With PBEsol+U, we obtain for monoclinic magnesium manganese tungsten oxide MgMnW2O8 [P2, #3] (1 + 1 superlattice) (remark: not the ground state) a largest spin moment on one atom of 4.629 μB.
Calculations on Pd4TeS [P-6m2] (1 + 1 superlattice) with HSE06 yield a density of states within about 0.4 eV of the Fermi level of 0.437 states/eV per atom, a shear modulus (Hill average) of 18.61 GPa, a Young's modulus (Hill average) of 53.29 GPa, a highest zone-centre vibration of the computed cell of 206.0 cm⁻¹, a Poisson's ratio (Hill average) of 0.431 and a longitudinal speed of sound in a polycrystal of 4.090 km/s.
Calculations on Zr<sub>2</sub>PdAuGa<sub>2</sub> [P-3m1] (superlattice with a 2 + 2 repeat) with HSE06 yield an elastic Debye temperature of 315.5 K.
Calculations on a 2D slab of Po<sub>2</sub>Bi<sub>2</sub>S (two monolayers stacked with a 180° twist, polonium above polonium) with r2SCAN+D4 yield an ionization energy of 4.97 eV.